DFT results

C6H6 adsorbed on Si-terminated tetragonal MoSi2(112), supercell area of 1.24 nm²; RPBE//rev-vdW-DF2 (remark: not checked against measurements); average E_ads at 0.8 adsorbates/nm², negative for exothermic adsorption 0.23 eV; average E_ads at 1.6 adsorbates/nm², negative for exothermic adsorption 0.43 eV
amorphous In-Ga oxide (In:Ga = 3:1), O atom (bonded to 3 In; 2.67 Å from the defect) at an O vacancy holding one H (charge +1; as H on metal; the missing O was bonded to 3 In and 1 Ga; nearest metals Ga at 1.8 Å, In at 2.3 Å, In at 2.4 Å, In at 2.8 Å and In at 3.7 Å); LAK on r2SCAN geometries (remark: such values missed their lab check; a learned potential made the glass); ¹⁷O C_Q 5.10 MHz
amorphous mixed oxide of indium, gallium and zinc in the atomic proportions 1:3:2, In atom (neighbours O at 2.08, 2.11, 2.11, 2.14, 2.26 and 2.27 Å; nearest metal Ga at 3.08 Å; 5.13 Å from the defect) at an O vacancy holding one H (charge 0; as H on metal; the missing O was bonded to 1 In, 1 Ga and 1 Zn; nearest metals Zn at 1.8 Å, Ga at 1.8 Å, In at 2.5 Å, Ga at 3.1 Å and Zn at 3.2 Å); r2SCAN (remark: a learned potential made the glass; this form is never the stable one in HSE06); N_s↑ − N_s↓ in the atom's PAW sphere 0.003 electrons; p-projected spin density integrated over the atomic PAW sphere 0.002 electrons; atomic d spin population ρ_d within the PAW radius 0.002 electrons
otherwise bare Ge(001)-2×1 surface with a full top layer of As atoms, reaction 2 As (top layer) → As2(g) + a dimer vacancy (desorption of a group V dimer) at the two atoms of one dimer (bare As and bare As), 2.56 nm² supercell; r2SCAN+rVV10 (remark: not checked against measurements; for the first to leave a perfect terrace); reaction energy with products at infinite separation 5.35 eV